Calculated properties

Crystal  Space group  expt.  Theory  Result
KH2AsO4  Fdd2  -  r2SCAN+rVV10  atomic volume 12.7 Å³ per atom
In2Ge2O7  Fd-3m  -  r2SCAN  D_calc 7.00 g/cm^3; energy above the lowest-energy combination of other phases -8 meV atom⁻¹; cohesion energy 4.79 eV/atom
monoclinic Rb3LuGe3O9  C2  -  r2SCAN  calculated band-gap energy 3.61 eV
hexagonal ZrBeB  P-6m2  -  PBEsol with the coupling to phonons  Sommerfeld coefficient 3.63 mJ/(mol K²)
trigonal Zr2CCl2  P-3m1  -  PBEsol  room-temperature resistivity 54.1 uOhm cm
monoclinic InAlS2  C2/c  -  r2SCAN, averaged at 300 K  mean hole effective mass m_h* 0.50 mₑ
trigonal Sc3ZrIn2N2  P3m1  -  r2SCAN  D_calc 5.83 g/cm^3; energy above the lowest-energy combination of other phases 32 meV atom⁻¹; cohesion energy 5.34 eV/atom; density of states at the Fermi level 0.44 per eV per atom
orthorhombic Rb2ScOF3  Immm  -  r2SCAN  magnetic moment per atom 0.00 μ_B/atom
tetragonal rubidium tetrabromopalladate  P4/mmm  -  HSE06  calculated band-gap energy 2.67 eV
rhombohedral lead magnesium tungstate  R3  -  HSE06  calculated band-gap energy 3.36 eV
orthorhombic Cs2TiN2  Ibam  -  r2SCAN+rVV10  energy above the lowest-energy combination of other phases 55 meV atom⁻¹
Hg2GeS4  I-42m  -  r2SCAN  relative coherence contribution to the lattice thermal conductivity at 300 K (BTE, r2SCAN) 18 %; κ_L,max/κ_L,min at 300 K (r2SCAN, BTE) 1.13; 300 K lattice thermal conductivity (LTC) in the lowest-κ direction from r2SCAN Boltzmann transport calculations 0.55 W/mK; average phonon linewidth-to-frequency ratio at 300 K from the Boltzmann transport equation with r2SCAN 5.8 %; highest principal lattice thermal conductivity (LTC) at 300 K from an r2SCAN phonon BTE calculation 0.63 W/mK; Λ_50 at 300 K (phonon BTE, r2SCAN) 18.0 nm
NH4In2I3  P-42m  -  rev-vdW-DF2  E_f -0.44 eV/atom
chalcopyrite lithium aluminum telluride  -  -  r2SCAN+rVV10  magnetic moment per atom 0.00 μ_B/atom
cubic KNa3Cl4  Pm-3m  -  r2SCAN+rVV10  E_f -2.13 eV/atom
hexagonal rhenium trioxide  P6322  ReO3 (Pm-3m): resistivity 10 μΩ cm (300 K)  r2SCAN  room-temperature resistivity 17.6 uOhm cm